At the PBEsol level, tetragonal CsMn2Sb2 [I4/mmm] shows a formation energy of -0.04 eV atom⁻¹. At the r²SCAN level, RbTlSe2 [I4/mcm] shows a formation energy of -0.81 eV atom⁻¹. According to r2SCAN+rVV10, hexagonal thallium cobalt trichloride [P63/mmc] has a formation energy of -1.13 eV atom⁻¹. According to r²SCAN, triclinic Sr3MoO6 [P-1] has a formation energy of -2.84 eV atom⁻¹. According to r²SCAN, orthorhombic lithium hydrosulfide [I222] has a formation energy of -0.85 eV atom⁻¹. As measured, LiHS (phase not stated) has a formation enthalpy of -60.1 kcal/mol, or -0.869 eV/atom (298 K). At the HSE06 level, rhombohedral barium hexafluorotitanate [R-3m] shows a formation energy of -3.85 eV atom⁻¹. According to PBE, trigonal Lu2O2(CN2) [P-3m1] has a formation energy of -2.10 eV atom⁻¹. At the r2SCAN+U level, tetragonal Ba2La2Mn4O11 [I4/mmm] shows a formation energy of -2.81 eV atom⁻¹. At the r2SCAN+rVV10 level, tetragonal Rb2AgCl4 [P4/mmm] shows a formation energy of -1.58 eV atom⁻¹. At the r2SCAN+U level, Rb3Co4O8 [P1] shows a formation energy of -1.30 eV atom⁻¹. According to r2SCAN+rVV10, orthorhombic BaAl2Te4 [Cccm] has a formation energy of -1.06 eV atom⁻¹. At the r²SCAN level, Cr4NiB4H [Imm2] shows a formation energy of -0.30 eV atom⁻¹. According to PBE, orthorhombic ScIrSi2 [Pnma] has a formation energy of -0.89 eV atom⁻¹. According to r²SCAN, YRh3Ga2 [P6/mmm] has a formation energy of -0.83 eV atom⁻¹. According to PBE, double perovskite lanthanum zinc titanate has a formation energy of -2.96 eV atom⁻¹. At the r²SCAN level, RaBaHf2O6 [P63/mmc] shows a formation energy of -3.48 eV atom⁻¹. According to PBE, tetragonal Eu3O3Br2 [P4/nmm] has a formation energy of -2.65 eV atom⁻¹. According to r²SCAN, BeHf4N5 [R3m] has a formation energy of -1.65 eV atom⁻¹. According to r2SCAN+rVV10, SnP2Se6 [C2] has a formation energy of -0.23 eV atom⁻¹. According to r²SCAN, rhombohedral CaHf3Se6Cl2 [R-3m] has a formation energy of -1.83 eV atom⁻¹. According to r²SCAN, tetragonal europium orthoniobate [I41/a] has a formation energy of -3.15 eV atom⁻¹. According to r²SCAN, Na2As2Se3S [P1] has a formation energy of -0.67 eV atom⁻¹. According to r²SCAN, monoclinic ZnCrWO7 [P21] has a formation energy of -1.90 eV atom⁻¹. According to PBE, K2BaOsO6 [Pc] has a formation energy of -1.68 eV atom⁻¹.